Computed values

According to DD-PBE0 on HSE06 geometries, a vacancy of Si in diamond cubic Si [Fd-3m] (charge +1, spin 1/2, about D2d symmetry, nucleus: Si with 4 Si at 2.35 to 2.41 Å, 3.95 Å from the atom with the most spin, mean of 4 alike) (remark: the ground state is unsure; may not be the lowest state of this charge; not fully relaxed; not the lowest state that a search found; the isotropic part lacks core polarization) has an isotropic ²⁹Si hyperfine coupling a of -4.52 MHz and an axial ²⁹Si hyperfine coupling b (A∥ = a + 2b) of -0.94 MHz.